{"compound": "solution-phase reaction S(O)2(OH)(OOH) + SiH(SiH3)(OSiH3)2 → H2SO4 + SiH(OSiH3)3 (solvent: water)", "system": "un-ionized molecules at 1 M in pure water, without explicit solvation", "method": "DLPNO-CCSD(T)/CBS//B3LYP-D4 plus ωB97M-V/SMD solvation", "remark": "checked against only a few measurements", "Gibbs energy of reaction at 25 °C [kJ/mol]": -581.8}
{"compound": "monoclinic HfO2", "space_group": "P21/c", "system": "Al on Hf's site next to Al on Hf's site, net spin 1 μB at charge -1 and 0 μB at charge -2, in a metastable form at charge -1", "method": "HISS", "remark": "one charge is never the lowest (negative U); such values missed their lab check", "emission width at 0 K (electron capture at charge -1) [eV]": 0.60}
{"compound": "amorphous Al2O3 slab bearing 7.2 OH per square nanometer of surface", "system": "band of the bend of OH bonded to Al (mixed with the Al-O stretch of OH bonded to Al; motion of the slab's own bonds; the higher in wavenumber of 2 such; one mode per cell) at the reacting site before the step O-H* + HfCl4 → O-HfCl3* + HCl, A_cell = 1.1 nm²", "method": "r2SCAN+rVV10", "remark": "one small patch, and a learned potential made the glass; other bonds also changed, which the equation doesn't show", "share of the named motion in the band [%]": 37}
{"compound": "hafnon (hafnium(IV) silicate)", "system": "defect pair of a Ti-for-Hf substitution and an O vacancy defect, charge -1, spin 1/2, about Cs symmetry, nucleus: O with 1 Si at 1.61 Å, 1 Ti at 2.13 Å and 1 Hf at 2.20 Å, 2.13 Å from the atom with the most spin, mean of 2 alike", "method": "r2SCAN on HSE06 geometries", "remark": "in a test radical the isotropic part was over 25% off the all-electron value", "isotropic ¹⁷O hyperfine coupling a [MHz]": 2.17, "axial ¹⁷O hyperfine coupling b (A∥ = a + 2b) [MHz]": -1.89}
{"compound": "TiN(001)/amorphous SiO2/TiN(001) with an excess of 1.7 O atoms nm⁻²", "system": "Ti vacancy (in the electrode's outer plane; nearest its centre are N at 2.1 Å, N at 2.2 Å and N at 2.2 Å) in a stack", "method": "PBEsol on r2SCAN geometries", "remark": "atoms' shifts narrowly missed their lab check; one small model of the interface", "initial-state N 1s binding-energy shift caused by the defect (one atom 2.1 Å from the defect's centre) [eV]": -0.65, "initial-state N 1s binding-energy shift caused by the defect (mean over 2 atoms 2.2 Å from the defect's centre) [eV]": -0.59, "initial-state N 1s binding-energy shift caused by the defect (mean over 2 atoms 2.3 Å from the defect's centre) [eV]": -0.53, "initial-state Ti 2p binding-energy shift caused by the defect (mean over 3 atoms 2.8 Å from the defect's centre) [eV]": 0.11, "initial-state Ti 2p binding-energy shift caused by the defect (mean over 3 atoms 2.9 Å from the defect's centre, the lower in value of 2 sorts there) [eV]": 0.07, "initial-state Ti 2p binding-energy shift caused by the defect (one atom 2.9 Å from the defect's centre, the higher in value of 2 sorts there) [eV]": 0.11}
{"compound": "amorphous InZnO_x (In/Zn = 1/2)", "system": "O atom (bonded to 1 In and 3 Zn at 1.99 to 2.30 Å), pristine, quenched model 6", "method": "HSE06 on r2SCAN geometries", "remark": "such values missed their lab check; a learned potential made the glass", "quadrupole coupling C_Q of ¹⁷O [MHz]": -2.29}
{"compound": "C dangling bond (backed by three Si) with added SH near the interface of Al2O3 on 4H-SiC(0001)", "system": "1.1 Å from the Al2O3/4H-SiC(000-1) C-face interface (interface 2), on the 4H-SiC side", "method": "r2SCAN", "remark": "one site in one model; shallow levels aren't counted; a lower structure may be missing; the passivant also bonds to other atoms; the passivant doesn't stay bonded at the defect; the defect moves or rebonds away from this site; a nearby site is lower; a lower state of another sort isn't counted; its depth differs with its charge", "stable charge with the Fermi level at the VBM of 4H-SiC [e]": 0.00, "stable charge with the Fermi level at the CBM of 4H-SiC [e]": -2}
{"compound": "3C-carborundum", "system": "Rh-for-Si substitution, N↑ − N↓ equivalent to 0 μB at q = +1 and 1 μB at q = 0", "method": "HSE06", "remark": "such values missed their lab check", "emission width at 0 K (hole capture at charge 0) [eV]": 0.36}
{"compound": "amorphous InGaO_x (In/Ga = 1/2)", "system": "Ga atom (bonded to 5 O; 3.92 Å from the defect) at an O vacancy (charge +2; the missing O was bonded to 1 In and 2 Ga; nearest metals Ga at 2.0 Å, Ga at 2.3 Å, In at 2.5 Å, Ga at 2.9 Å and Ga at 3.1 Å)", "method": "r2SCAN", "remark": "such values missed their lab check; a learned potential made the glass", "quadrupole coupling C_Q of ⁷¹Ga [MHz]": 23.4, "field-gradient asymmetry η": 0.29}
{"compound": "initially clean Ru(10-10) after adsorption of 8.7 S atoms per nm²", "system": "A = 0.92 nm² per surface cell", "method": "r2SCAN+rVV10", "remark": "r2SCAN+rVV10's magnetism here may be an artefact; this method missed its lab check on level shifts", "work function [eV]": 5.31, "change in work function from the unmodified surface [eV]": 0.45}
{"compound": "MgO", "space_group": "Fm-3m", "system": "B on Mg's site next to F on O's site, charge -1, spin 1/2, about Cs symmetry, nucleus: O with 6 Mg at 2.09 to 2.13 Å, 3.02 Å from the atom with the most spin, mean of 2 alike", "method": "HSE06", "isotropic ¹⁷O hyperfine coupling a [MHz]": -15.7, "axial ¹⁷O hyperfine coupling b (A∥ = a + 2b) [MHz]": -1.65, "quadrupole coupling eQVzz/h of ¹⁷O [MHz]": 0.35, "field-gradient asymmetry η": 0.83, "net spin on the atom (in its Voronoi cell) [electrons]": 0.012, "net s spin on the atom (in its PAW sphere) [electrons]": 0.002}
{"compound": "NbB2 (niobium diboride)", "space_group": "P6/mmm", "system": "Ti interstitial defect", "method": "PBEsol on r2SCAN geometries", "remark": "not checked against measurements; it pushes an atom of B off its site", "solution energy (against bulk Ti) [eV]": 9.42}
{"compound": "α-cristobalite SiO2(101) with 4.9 Q³ silanols/nm²", "system": "surface O atom (bonded to Si, and to Si of the adsorbate; 0.3 Å below the adsorbate-free surface's top heavy atom) beside the adsorbed product of the step O-SiH3* + N2H4 → O-SiH2(NHNH2)* + H2 (earlier: SiH3(NiPr2) binds at O-H and loses NiPr2 as HNiPr2), surface coverage 0.61 nm⁻²", "method": "r2SCAN on r2SCAN+rVV10 geometries", "remark": "the product may have lower forms", "Bader charge of O (ground state) [e]": -1.64, "Bader charge of O (with the core hole, counting its charge) [e]": -0.92}
{"compound": "substitutionally Al-doped MgZnO2 (Pmc21), Al_Zn on 3.12% of the Zn sites, 6.6×10²⁰ cm⁻³", "system": "ordered alloy, periodically repeated neutral dopants, lattice constants fixed at the undoped r2SCAN values, no SOC", "method": "TASK on r2SCAN geometries", "remark": "the same calculation in HSE06 missed its lab check", "optical effective mass along a (undoped host with as many electrons in rigid bands) [m_e]": 0.446, "optical effective mass along b (undoped host with as many electrons in rigid bands) [m_e]": 0.473, "optical effective mass along c (undoped host with as many electrons in rigid bands) [m_e]": 0.458}
{"compound": "(111)-oriented polar orthorhombic HfO2 (space group Pca2_1) between short-circuited (0001)-oriented ruthenium electrodes", "system": "6 cation planes thick, hcp Ru strained to fit the film, abrupt single-domain model, polarization counted from cubic fluorite, with 1/2 H added for each outermost cation at its top interface, polarized away from the top interface", "method": "LDA on r2SCAN+rVV10 geometries", "remark": "the same calculation in HSE06 missed its lab check", "electron barrier (interface that the polarization points away from) [eV]": 1.86, "electron barrier (interface that the polarization points toward) [eV]": 1.94, "hole barrier (interface that the polarization points away from) [eV]": 2.42, "hole barrier (interface that the polarization points toward) [eV]": 2.33}
{"compound": "PtF6 adsorbate on the Si-terminated (011) surface of PtSi (axis setting b < a < c) precovered with 17.7 Pt atoms per nm²", "system": "lateral cell area: 1.58 nm²", "method": "optB88-vdW//rev-vdW-DF2", "remark": "the same calculation in rev-vdW-DF2 missed its lab check on clean surfaces; an adsorbed state may be short-lived; it may split as it lands", "change in adsorption energy from the clean surface (positive if weaker) [eV]": 2.58}
{"compound": "the reaction Sc(N(CH3)2)3* → Sc(CH3NCH2)(N(CH3)2)2* + H* on Al/Sc-terminated Al3Sc(111) precovered with 3.4 N(CH3)2 per nm²", "system": "2.03 nm² cell", "method": "harmonic transition-state theory on RPBE//rev-vdW-DF2", "remark": "the layer rearranges into a higher form than its reference, and a lower one may exist; an adsorbed state may be short-lived; the surface itself rearranges; may be too fast, as any rise to the separated fragments isn't counted; the reactant is unbound in this method, so this means little", "log10 of the forward rate constant in s⁻¹ (200 °C)": 5.2, "log10 of the forward rate constant in s⁻¹ (300 °C)": 6.4, "log10 of the forward rate constant in s⁻¹ (400 °C)": 7.3}
{"compound": "the aqueous cleavage of the Si-O bond of Si(OSiH3)3-OH (a cluster model of SiO2) by water (helped by ethylenediamine)", "system": "3 further explicit waters, etchant at 1 mol/L, associative path", "method": "PBE0-D3(BJ)/SMD//B3LYP-D4", "remark": "this method missed its lab check", "Gibbs energy of the fourth transition state relative to the separated reactants (Si-O breaks and H transfer, 25 °C) [kJ/mol]": 50.6, "Gibbs energy of the product complex relative to the separated reactants (25 °C) [kJ/mol]": -2.4}
{"compound": "atomic O adsorbed on Ir(211) precovered with 5.5 O per nm²", "system": "1.82 nm² cell", "method": "optB88-vdW//rev-vdW-DF2", "remark": "the same calculation in rev-vdW-DF2 missed its lab check on clean surfaces; the search may have missed a lower arrangement of the layer", "formation energy (against H2O(g) and H2(g)) [eV]": 0.79}
{"compound": "HfN (hafnium(III) nitride)", "space_group": "Fm-3m", "system": "Cl interstitial migration, between jumps Cl replaces a lattice N and forces it out, taken at the rate-limiting saddle for 3D migration, where Cl adjoins 4 N and 4 Hf and host N lies off the regular sites", "method": "r2SCAN", "Bader charge of Cl [e]": -0.80, "Bader volume of Cl [Å³]": 13.5}
{"compound": "OsAl", "space_group": "Pm-3m", "system": "Ag migration by the vacancy mechanism, on Al's site, paired with a vacancy of Al", "method": "r2SCAN", "Bader charge of Ag (at the transition state) [e]": -0.99, "magnetic moment of Ag (at the transition state) [μB]": 0.01, "relaxation volume (at the transition state) [Å³]": 6.8, "shortest Ag-Al distance (at the transition state) [Å]": 2.37, "shortest Ag-Os distance (at the transition state) [Å]": 2.76}
{"compound": "Br transfer from adsorbed SiBrCl to the Mo/Si-terminated tetragonal MoSi2(110) surface to give SiCl* and Br*", "method": "harmonic transition-state theory on rev-vdW-DF2", "remark": "this method missed its lab check on barriers", "log10 of the forward rate constant in s⁻¹ (200 °C)": 11.8, "log10 of the forward rate constant in s⁻¹ (300 °C)": 11.9, "log10 of the forward rate constant in s⁻¹ (400 °C)": 12.0, "log10 of the backward rate constant in s⁻¹ (300 °C, per site at unit coverages)": 8.6}
{"compound": "•N≡Ga3 dangling bond with an added F, near the interface of SiO2 on polar-face Al0.25Ga0.75N", "system": "1.1 Å into the Al0.25Ga0.75N from its (000-1) nitrogen-face interface with SiO2 (interface 2)", "method": "HSE06", "remark": "one site in one model; the passivant doesn't stay bonded at the defect; the defect moves or rebonds away from this site; this method missed its lab check", "isotropic N-14 hyperfine coupling of the atom with the most spin (charge state -1) [MHz]": 39.6}
{"compound": "Ta (elemental tantalum)", "space_group": "Im-3m", "system": "substitutional Ag (Ta site) at the mixed-character 1/2⟨111⟩ dislocation with 71° between line and Burgers vector, b = 1/2⟨111⟩, line direction ⟨111⟩, slip plane (110), defect spacing of 8.5 Å along the line", "method": "RPBE on PBEsol geometries", "remark": "the same calculation in r2SCAN missed its lab check", "binding energy to the dislocation (positive if they attract) [eV]": 0.19}
{"compound": "Al-Sb bond oxidation in an aqueous medium with Br2 as the oxidizing agent (AlSb represented by an AlCl2(H2O)-SbH2 cluster)", "system": "one-step oxidation, [etchant] = 1 M, 3 extra explicit H2O", "method": "r2SCAN-D4/SMD//B3LYP-D4", "remark": "this method missed its lab check; no saddle was found, so a constrained structure stands in for it; includes the metal's uptake of water; the metal may hold too few waters", "Gibbs energy of the transition state relative to the separated reactants (Sb-Br forms, Al-Sb breaks and Br-Br breaks, 25 °C) [kJ/mol]": 11.7}
{"compound": "AlAs (aluminium arsenide)", "system": "defect pair of a Si-for-Al substitution and an Al vacancy defect, minimum-energy configuration at every charge state", "method": "DD-r2SCAN", "remark": "the spin is unsure; not checked against measurements", "transition level above valence band (0/-1) [eV]": 0.91, "pressure coefficient of the transition level's height above the valence band (0/-1) [meV/GPa]": -12, "pressure coefficient of the transition level's depth below the conduction band (0/-1) [meV/GPa]": -6}
{"compound": "zinc-blende GaAs", "space_group": "F-43m", "system": "Nb on Ga's site, charge +1, 1 unpaired electron, no free-carrier scattering", "method": "r2SCAN + T-matrix and Boltzmann transport", "remark": "this method missed its lab check on dopants that give free carriers; the defect's scattering is probably a little low; leaves out scattering by the defect's spin or reorientation; sensitive to a small gap between the defect's levels", "threshold defect concentration (lowering the lattice thermal conductivity at 300 K by 10%) [cm⁻³]": 8.5e+18, "threshold defect concentration (lowering the lattice thermal conductivity at 300 K by 50%) [cm⁻³]": 1.4e+20}
{"compound": "AlN (aluminium nitride)", "system": "defect pair of a Be-for-Al substitution and a Mg-for-Al substitution, charge -1, spin 1/2, about Cs symmetry, nucleus: N with 4 Al at 1.88 to 1.90 Å, 2.92 Å from the atom with the most spin, mean of 2 alike", "method": "HSE06", "remark": "the sign means little, as η is near 1", "quadrupole coupling eQVzz/h of ¹⁴N [MHz]": 0.13, "field-gradient asymmetry η": 0.90}
{"compound": "AlClF* → AlF* + Cl* step on Al-terminated D0₂₃-ZrAl3(110)", "method": "optB88-vdW//rev-vdW-DF2", "remark": "this method puts whole depositions too far uphill", "reaction energy (each species adsorbed separately) [eV]": 0.27}
{"compound": "Si(100)-2×1 surface saturated with H–Si–Si–NH2 dimers, all oriented the same way within a row", "system": "Cl atom (bonded to Si; one of 6 alike) of intact adsorbed Si2Cl6, surface coverage 0.85 nm⁻²", "method": "r2SCAN ΔSCF on r2SCAN+rVV10 geometries", "remark": "its lab check passed, but had no case like this", "core-level Cl 2p3/2 binding energy (from the vacuum level of the adsorbate-free surface, calibrated to one measured line) [eV]": 203.50}
{"compound": "the reaction Cu(hfac)(vtms)* + O* → Cu(vtms)* + CF3C(O)2CHC(CF3)O* on Cu(111)", "system": "hfac: hexafluoroacetylacetonate, vtms: vinyltrimethylsilane, SiC5H12", "method": "harmonic transition-state theory on RPBE//rev-vdW-DF2", "remark": "only an estimate, as no saddle converged", "log10 of the forward rate constant in s⁻¹ (200 °C, per site at unit coverages)": -0.8, "log10 of the forward rate constant in s⁻¹ (300 °C, per site at unit coverages)": 1.4, "log10 of the forward rate constant in s⁻¹ (400 °C, per site at unit coverages)": 3.0, "log10 of the backward rate constant in s⁻¹ (300 °C, per site at unit coverages)": 5.6}
{"compound": "Zr substituting for Rh at the Σ3 (112)[1-10] symmetric tilt grain boundary in CsCl-type RhAl", "system": "substituting on the most compressed Rh site, one solute atom per 0.87 nm²", "method": "r2SCAN", "remark": "not checked against measurements", "segregation energy from a substitutional site in bulk RhAl (negative if bound) [eV]": -0.46}